| Crystal | Space group | Method | Result |
|---|---|---|---|
| KPbCoCl5 | C2/c, No. 15 | r²SCAN+U+rVV10 | nearest neighbours (Co–Cl) 2.27 Å; nearest neighbours (Pb–Cl) 2.77 Å; nearest neighbours (K–Cl) 3.01 Å |
| LaPd3In2 | Pnma | r2SCAN meta-GGA | nearest neighbours (Pd–In) 2.72 Å; nearest neighbours (La–Pd) 2.94 Å |